Compound	System	Functional	Remark	Total reaction energy per atom removed [eV]
α-AlF3 (01-12) surface with one additional AlF3 unit on it	reaction Al* + 3 F* + 2 CH3SH(g) → AlF(SCH3)2(g) + 2 HF(g) at the added Al atom (originally bonded to 5 F), 1.92 nm² surface cell	rev-vdW-DF2//r²SCAN+rVV10	r2SCAN+rVV10 missed its lab check on which materials etch	4.31
Cl-terminated (-111) surface of monoclinic HfO2 with 9.2 Cl atoms per nm²	reaction Hf* + 4 Cl* + 4 HCOOH(g) → Hf vacancy + Hf(HCOO)4(g) + 4 HCl(g) at a top Hf atom (originally bonded to 4 O and 3 Cl), 1.31 nm² surface cell	HSE06-D3(BJ)//r²SCAN+rVV10	r2SCAN+rVV10 missed its lab check on which materials etch; includes the strain of a crowded layer; may include a rearrangement of the surface	2.12